Simulation summary

Compound; Space group; Method; Result
Pt₂SbTe; R3m, rhombohedral; r2SCAN+rVV10; "electron occupation of the 5s subshell per tellurium atom 1.9; normalized first moment of the occupied Te 5s projected density of states about EF -11.90 eV; electron occupation of the 5p subshell per tellurium atom 4.0; normalized first moment of the occupied Te 5p projected density of states about EF -3.88 eV"
Tl₃CdNp₂O₉; P3̄m1, trigonal; r2SCAN+U; "electron occupation of the 6d subshell per neptunium atom 1.7; normalized first moment of the occupied Np 6d projected density of states about EF -3.71 eV; electron occupation of the 5f subshell per neptunium atom 3.6; normalized first moment of the occupied Np 5f projected density of states about EF -1.57 eV; electron occupation of the 2p subshell per oxygen atom 4.6; normalized first moment of the occupied O 2p projected density of states about EF -2.15 eV"
C₁₅H₁₅Cl₂N₃O₄; P1̄, triclinic; r2SCAN+rVV10; "electron occupation of the 2p subshell per carbon atom 2.6; occupied C 2p band center relative to the valence band maximum -5.39 eV; electron occupation of the 1s subshell per hydrogen atom 0.7; occupied H 1s band center relative to the valence band maximum -5.58 eV; electron occupation of the 2p subshell per oxygen atom 4.3; occupied O 2p band center relative to the valence band maximum -4.32 eV"
Ba₂AgO; P2₁/c, monoclinic; r2SCAN+rVV10; "electron occupation of the 5p subshell per barium atom 5.9; normalized first moment of the occupied Ba 5p projected density of states about EF -14.06 eV; electron occupation of the 4d subshell per silver atom 9.9; normalized first moment of the occupied Ag 4d projected density of states about EF -4.83 eV; electron occupation of the 2p subshell per oxygen atom 5.3; normalized first moment of the occupied O 2p projected density of states about EF -3.83 eV"
cesium zinc orthophosphate; Pna2₁, orthorhombic; r2SCAN; "electron occupation of the 5p subshell per cesium atom 6.0; occupied Cs 5p band center relative to the valence band maximum -6.16 eV; electron occupation of the 3d subshell per zinc atom 9.9; occupied Zn 3d band center relative to the valence band maximum -3.86 eV; electron occupation of the 3p subshell per phosphorus atom 1.1; occupied P 3p band center relative to the valence band maximum -4.81 eV"
Bi₂TiO₅; Cmc2₁, orthorhombic; r2SCAN; "electron occupation of the 6s subshell per bismuth atom 1.7; occupied Bi 6s band center relative to the valence band maximum -7.90 eV; electron occupation of the 6p subshell per bismuth atom 1.3; occupied Bi 6p band center relative to the valence band maximum -3.32 eV; electron occupation of the 3d subshell per titanium atom 2.1; occupied Ti 3d band center relative to the valence band maximum -3.07 eV"
SrAg₅Zn₇; Imm2, orthorhombic; r2SCAN; "electron occupation of the 4d subshell per silver atom 9.9; normalized first moment of the occupied Ag 4d projected density of states about EF -5.28 eV; electron occupation of the 3d subshell per zinc atom 10; normalized first moment of the occupied Zn 3d projected density of states about EF -7.55 eV"
TiTaNiAu; P4mm, tetragonal; r2SCAN; "electron occupation of the 3d subshell per titanium atom 2.9; normalized first moment of the occupied Ti 3d projected density of states about EF -1.89 eV; electron occupation of the 5d subshell per tantalum atom 4.1; normalized first moment of the occupied Ta 5d projected density of states about EF -2.42 eV; electron occupation of the 3d subshell per nickel atom 8.8; normalized first moment of the occupied Ni 3d projected density of states about EF -2.10 eV"